With rVV10, we obtain for Co3Al4 (I4/mmm) (+1.5% biaxial strain in the (001) plane, other dimensions held) a calculated bandgap of 0.00 eV. With r²SCAN, we obtain for orthorhombic B<sub>5</sub>PN<sub>2</sub>Sb<sub>2</sub> (Imm2) a calculated bandgap of 0.00 eV. With r²SCAN, we obtain for orthorhombic TiNiSb<sub>2</sub>O<sub>8</sub> (Cmmm) a calculated bandgap of 1.57 eV. Calculations on triclinic BeCaP<sub>2</sub>Te<sub>3</sub>Se<sub>3</sub> (P1) with r2SCAN+D3(BJ) yield a calculated bandgap of 1.04 eV.